formula	symmetry	case	functional	remark	result
NiSeO4	Cmcm	-	PBEsol+DMFT at 600 K	-	fraction of states at the poorer edge of the gap from a single magnetic species in dynamical mean-field theory 0.00 %
orthorhombic Ni₃(AsO₄)₂	-	-	PBEsol+DMFT at 600 K	-	fraction of states at the poorer edge of the gap from a single magnetic species in dynamical mean-field theory 0.00 %
NaDyTi₂O₆	Pmn2₁, No. 31	-	r2SCAN+DMFT at 600 K	4f levels left out	fraction of states at the poorer edge of the gap from a single magnetic species in dynamical mean-field theory 0.00 %
ordered Hf₀.₅Ti₀.₅O₂	P1̄, No. 2	-	r2SCAN+DMFT at 600 K	-	fraction of states at the poorer edge of the gap from a single magnetic species in dynamical mean-field theory 0.00 %
laihunite (Fe₃Si₂O₈)	-	-	PBEsol+DMFT at 600 K	-	fraction of states at the poorer edge of the gap from a single magnetic species in dynamical mean-field theory 26 %
Na₂AgF₄	P2₁/c, No. 14	-	r2SCAN+DMFT at 600 K	-	fraction of states at the poorer edge of the gap from a single magnetic species in dynamical mean-field theory 51 %
FeAlF5	Immm	-	PBEsol+DMFT at 600 K	-	fraction of states at the poorer edge of the gap from a single magnetic species in dynamical mean-field theory 94 %
Fe₂GeO₅	P1̄, No. 2	-	PBEsol+DMFT at 600 K	-	fraction of states at the poorer edge of the gap from a single magnetic species in dynamical mean-field theory 41 %
NaFeF₄	P2₁/c, No. 14	-	PBEsol+DMFT at 600 K	-	fraction of states at the poorer edge of the gap from a single magnetic species in dynamical mean-field theory 60 %
CsFeF₃	C2/c, No. 15	-	PBEsol+DMFT at 600 K	-	fraction of states at the poorer edge of the gap from a single magnetic species in dynamical mean-field theory 94 %
Li2Mn4N3	P21/c	-	r2SCAN+DMFT at 600 K	-	fraction of states at the poorer edge of the gap from a single magnetic species in dynamical mean-field theory 0.00 %; site-averaged persistent magnetic moment μ_Mn in DMFT 3.59 Bohr magnetons
MgNiAs₂O₆	P1, No. 1	double counting: following, bands: r2scan, kelvin: 600	r2SCAN+DMFT at 600 K	-	fraction of states at the poorer edge of the gap from a single magnetic species in dynamical mean-field theory 15 %
Magnéli phase V₃O₅	P2/c, No. 13	-	r2SCAN+DMFT at 600 K	-	fraction of states at the poorer edge of the gap from a single magnetic species in dynamical mean-field theory 46 %
Mn₄N₃	I4/mmm, No. 139	-	r2SCAN+DMFT at 600 K	-	fraction of states at the poorer edge of the gap from a single magnetic species in dynamical mean-field theory 0.00 %; site-averaged persistent magnetic moment μ_Mn in DMFT 3.23 Bohr magnetons
Bi₃FeO₇	P2₁, No. 4	-	PBEsol+DMFT at 600 K	-	fraction of states at the poorer edge of the gap from a single magnetic species in dynamical mean-field theory 3 %
Mg₃NiO₄	Pm3̄m, No. 221	-	r2SCAN+DMFT at 600 K	-	fraction of states at the poorer edge of the gap from a single magnetic species in dynamical mean-field theory 41 %